Computed values

crystal & symmetry & case & theory & remark & result \\
\hline
pyrite-type PtSb$_{2}$ & Pa$\bar{3}$, No. 205 & - & MACE-MPA-0 (machine-learned potential) & - & minimum optical phonon frequency ω$_{min}$ at the Γ point (imaginary modes negative) 63.89 1/cm \\
cubic NbAl$_{2}$ & Fm$\bar{3}$m, No. 225 & - & PET-OMat-S (machine-learned potential) & - & minimum optical phonon frequency ω$_{min}$ at the Γ point (imaginary modes negative) 240.1 1/cm \\
HfSi4C3Ge2 & I-4m2 & - & GFN1-xTB (tight binding) & doubtful: it relaxed to a cell whose proportions differ from the given one's by over 8% & minimum optical phonon frequency ω$_{min}$ at the Γ point (imaginary modes negative) 66.13 1/cm \\
trigonal ordered LiCl$_{0.5}$Br$_{0.5}$ & P3m1, No. 156 & biaxially strained by +1% in the (0001) plane & PBEsol & - & minimum optical phonon frequency ω$_{min}$ at the Γ point (imaginary modes negative) 60.10 1/cm; ε$_{∞}$ (isotropic average) 2.691 \\
AgCuPdBi & F-43m & - & PET-MAD-S 1.6 (machine-learned potential) & - & minimum optical phonon frequency ω$_{min}$ at the Γ point (imaginary modes negative) 68.54 1/cm \\
CuAu-ordered InGaSb2 & P-4m2 & +1% biaxial strain in the (001) plane, other dimensions held & PBE+D3(BJ) & - & minimum optical phonon frequency ω$_{min}$ at the Γ point (imaginary modes negative) 40.65 1/cm \\
trigonal ordered CdS$_{0.5}$Se$_{0.5}$ & P3m1, No. 156 & - & PBEsol & - & minimum optical phonon frequency ω$_{min}$ at the Γ point (imaginary modes negative) 36.99 1/cm \\
orthorhombic ZrSi$_{2}$ & Fddd, No. 70 & at the lattice parameters of TaSi$_{2}$ & CHGNet 0.3.0 (machine-learned potential) & - & minimum optical phonon frequency ω$_{min}$ at the Γ point (imaginary modes negative) 107.0 1/cm \\
tetragonal ordered Ge$_{0.75}$Si$_{0.25}$ & P$\bar{4}$m2, No. 115 & - & PBE & - & minimum optical phonon frequency ω$_{min}$ at the Γ point (imaginary modes negative) 85.28 1/cm \\
orthorhombic Au$_{2}$Se$_{3}$ & Fdd2, No. 43 & - & SevenNet-l3i5 (machine-learned potential) & - & minimum optical phonon frequency ω$_{min}$ at the Γ point (imaginary modes negative) 38.03 1/cm \\
cubic Sn$_{7}$C & P$\bar{4}$3m, No. 215 & biaxially strained by -3% in the (001) plane & GFN1-xTB (tight binding) & - & minimum optical phonon frequency ω$_{min}$ at the Γ point (imaginary modes negative) -70.14 1/cm \\
tetragonal CoMoSi$_{2}$ & P4/mmm, No. 123 & - & PBE & - & minimum optical phonon frequency ω$_{min}$ at the Γ point (imaginary modes negative) 73.44 1/cm \\
Sr2ZrTiO6 & P4/mmm & - & PET-OMat-S (machine-learned potential) & - & minimum optical phonon frequency ω$_{min}$ at the Γ point (imaginary modes negative) -270.2 1/cm \\
1T-SnSe$_{2}$ & - & at 8 GPa & PBE+D3(BJ) & - & minimum optical phonon frequency ω$_{min}$ at the Γ point (imaginary modes negative) 157.6 1/cm \\
hexagonal ordered Si$_{0.5}$Ge$_{0.5}$ & P$\bar{6}$m2, No. 187 & biaxially strained by -1% in the (10$\bar{1}$0) plane & PBEsol & - & minimum optical phonon frequency ω$_{min}$ at the Γ point (imaginary modes negative) 60.48 1/cm \\
Ruddlesden-Popper Sr$_{2}$TiO$_{4}$ & I4/mmm, No. 139 & biaxially strained by -0.75% in the (100) plane & PBEsol & - & minimum optical phonon frequency ω$_{min}$ at the Γ point (imaginary modes negative) 115.5 1/cm \\
trigonal ordered Ge$_{0.25}$Si$_{0.75}$ & P3m1, No. 156 & at 2 GPa & PBEsol & - & minimum optical phonon frequency ω$_{min}$ at the Γ point (imaginary modes negative) 74.97 1/cm \\
GeSi5C6 & P31m & on the lattice of SnSi5C6 & PBEsol & - & minimum optical phonon frequency ω$_{min}$ at the Γ point (imaginary modes negative) 219.7 1/cm \\
trigonal HfZrTaN$_{3}$ & P3m1, No. 156 & - & SevenNet-l3i5 (machine-learned potential) & - & minimum optical phonon frequency ω$_{min}$ at the Γ point (imaginary modes negative) 78.68 1/cm \\
monoclinic CaCdSi$_{2}$O$_{6}$ & C2/c, No. 15 & at the lattice parameters of CaZnSi$_{2}$O$_{6}$ & PBEsol & - & minimum optical phonon frequency ω$_{min}$ at the Γ point (imaginary modes negative) 54.78 1/cm; ε$_{∞}$ (isotropic average) 3.345; zero-frequency electronic refractive index (directional average) 1.829 \\
tetragonal PdCoSi$_{2}$ & P4mm, No. 99 & - & SevenNet-0 (machine-learned potential) & doubtful: it relaxed to a cell whose proportions differ from the given one's by over 8% & minimum optical phonon frequency ω$_{min}$ at the Γ point (imaginary modes negative) 32.22 1/cm \\
hexagonal LiRuN & P6$_{3}$mc, No. 186 & - & SevenNet-0 (machine-learned potential) & - & minimum optical phonon frequency ω$_{min}$ at the Γ point (imaginary modes negative) 23.15 1/cm \\
calcite-type AlBO$_{3}$ & R$\bar{3}$c, No. 167 & biaxially strained by +3% in the (0001) plane & r2SCAN & - & minimum optical phonon frequency ω$_{min}$ at the Γ point (imaginary modes negative) 312.1 1/cm; ε$_{∞}$ (isotropic average) 3.076; zero-frequency electronic refractive index (directional average) 1.754; optical anisotropy Δn (n$_{e}$ − n$_{o}$) -0.097 \\
trigonal ordered Cd$_{0.25}$Zn$_{0.75}$O & P3m1, No. 156 & uniaxial strain ∥ [0001]: +1.5% & PET-OMAD-S+D3(BJ) (machine-learned potential) & - & minimum optical phonon frequency ω$_{min}$ at the Γ point (imaginary modes negative) 41.05 1/cm \\